First-principles data

V3Mo3Sn2 (R-3), 2 + 2 superlattice | HLE17 | calculated band gap 0.0 eV
BaSrO2 (#187), 1:1 superlattice | B1WC | calculated band gap 4.0 eV